r2SCAN + spin-orbit coupling predicts that BiCdSe2I (C2/m) (remark: The undoped crystal's own electrons and holes change the coefficient by 10 μV/K or more up to 10¹⁸ per cm³ at 900 K, and the second set's often at heavier doping and lower temperature too. Those values hang on the gap, and on giving electrons and holes the same relaxation time. r2SCAN usually makes a gap too narrow. HSE06 gives these bands a gap of 1.58 eV) has a undoped Seebeck coefficient (second, 600 K) of 494 μV/K and a undoped Seebeck coefficient (third, 600 K) of 226 μV/K. r2SCAN + spin-orbit coupling predicts that Ge4As2Te7 (R-3m) (remark: The undoped crystal's own electrons and holes change the coefficient by 10 μV/K or more up to 10¹⁸ per cm³ at 300 K, up to 10¹⁹ at 600 K and up to 10²⁰ at 900 K, and the second set's often at heavier doping and lower temperature too. Those values hang on the gap, and on giving electrons and holes the same relaxation time. r2SCAN can close a real gap) has a undoped Seebeck coefficient (a, 300 K) of 50 μV/K, a undoped Seebeck coefficient (a, 600 K) of 65 μV/K, a undoped Seebeck coefficient (a, 900 K) of 44 μV/K and a undoped Seebeck coefficient (c, 600 K) of 251 μV/K. r2SCAN + spin-orbit coupling predicts that MgSb4Te7 (P-3m1) (remark: The undoped crystal's own electrons and holes change the coefficient by 10 μV/K or more up to 10¹⁸ per cm³ at 300 K, up to 10¹⁹ at 600 K and up to 10²⁰ at 900 K, and the second set's often at heavier doping and lower temperature too. Those values, of which some even have their sign reversed, hang on the gap, and on giving electrons and holes the same relaxation time. r2SCAN can close a real gap. HSE06 gives these bands a gap of 0.12 eV) has a undoped Seebeck coefficient (600 K) of -17 μV/K and a undoped Seebeck coefficient (900 K) of -7 μV/K. r2SCAN + spin-orbit coupling predicts that Sr2Mg2As3 (C2/m) (remark: The undoped crystal's own electrons and holes change the coefficient by 10 μV/K or more up to 10¹⁸ per cm³ at 600 K and up to 10¹⁹ at 900 K, and the second set's often at heavier doping and lower temperature too. Those values hang on the gap, and on giving electrons and holes the same relaxation time. r2SCAN usually makes a gap too narrow. HSE06 gives these bands a gap of 1.00 eV) has a undoped Seebeck coefficient (third, 300 K) of 329 μV/K.